{"compound": "Co5Pt4", "space_group": "I4/mmm", "method": "r2SCAN meta-GGA", "volume dependence of the magnetic moment, ∂ln m/∂ln V": 0.32, "B [GPa]": 229}